Q: What does r²SCAN+rVV10 give for Cs$_5$S$_2$Cl (P2$_1$/c)?
A: The theoretical density is 3.99 g/cc, the energy relative to competing phases is 29 meV per atom and the cohesive energy is 2.93 eV atom⁻¹.

Task: estimate the r²SCAN result for silver chromium diselenide (P6$_3$mc).
Answer: theoretical density 6.22 g/cc, energy relative to competing phases 17 meV per atom and cohesive energy 3.42 eV atom⁻¹

Task: estimate the r²SCAN result for CsAu$_2$As (Pnma).
Answer: theoretical density 6.72 g/cc, energy relative to competing phases 20 meV per atom and cohesive energy 3.03 eV atom⁻¹

Q: What does r²SCAN+U give for Na2CaV2O6 (I4/mmm)?
A: The theoretical density is 3.53 g/cc and the energy relative to competing phases is 83 meV per atom.

Task: estimate the PBE result for YFeNi (P4/nmm).
Answer: theoretical density 6.32 g/cc, energy relative to competing phases 262 meV per atom, cohesive energy 4.65 eV atom⁻¹ and electronic density of states at the Fermi level N(E$_F$) 1.30 per eV per atom

Task: estimate the r²SCAN+U result for SrLa$_2$FeCrO$_7$ (P4$_2$nm).
Answer: theoretical density 6.25 g/cc

Q: What does r²SCAN give for SrPt (Pnma)?
A: The theoretical density is 8.89 g/cc, the energy relative to competing phases is 41 meV per atom, the cohesive energy is 4.60 eV atom⁻¹ and the electronic density of states at the Fermi level N(E$_F$) is 0.08 per eV per atom.

Q: What does r²SCAN give for caesium fluoride (F$\bar{4}$3m)?
A: The theoretical density is 3.55 g/cc, the energy relative to competing phases is 96 meV per atom and the cohesive energy is 3.54 eV atom⁻¹.
Experimentally, CsF (Fm-3m) has a density of 4.65 g/cm³ and a cohesive energy of 711 kJ/mol, or 3.68 eV per atom (heats of formation).

Task: estimate the PBE result for Cs$_2$NbVN$_4$ (F$\bar{4}$3m).
Answer: theoretical density 4.77 g/cc, energy relative to competing phases 5 meV per atom and cohesive energy 5.14 eV atom⁻¹

Q: What does r²SCAN give for LuIr2In (Fm-3m)?
A: The theoretical density is 16.00 g/cc, the cohesive energy is 5.90 eV atom⁻¹ and the electronic density of states at the Fermi level N(E$_F$) is 0.13 per eV per atom.

Q: What does r²SCAN give for K$_2$RuTaO$_6$ (P6$_3$/mmc)?
A: The theoretical density is 5.86 g/cc and the cohesive energy is 5.47 eV atom⁻¹.

Q: What does r²SCAN+rVV10 give for CdAs (P2$_1$/c)?
A: The theoretical density is 6.25 g/cc, the cohesive energy is 2.31 eV atom⁻¹ and the electronic density of states at the Fermi level N(E$_F$) is 0.007 per eV per atom.
Experimentally, CdAs (orthorhombic, Pbca) has a density of 6.63 g/cm³.